First-principles data

Within DFT (r2SCAN), a vacant O site with 2 additional F near the a-SiO₂/a-InGaZnO₄ interface (model #2) (0.5 Å into the amorphous InGaZnO4 from interface 1) (remark: one site in one model; includes a wider rearrangement of the stack; a lower structure may be missing; not checked against measurements) is found to have a binding energy (positive if bound) relative to 2 separate atoms of interstitial F 5.4 Å into the amorphous SiO2 (Fermi level at the VBM of amorphous InGaZnO4) of 3.98 eV, a binding energy (positive if bound) relative to 2 separate atoms of interstitial F 5.4 Å into the amorphous SiO2 (Fermi level at mid-gap of amorphous InGaZnO4) of 5.49 eV and a binding energy (positive if bound) relative to 2 separate atoms of interstitial F 5.4 Å into the amorphous SiO2 (Fermi level at the CBM of amorphous InGaZnO4) of 6.32 eV.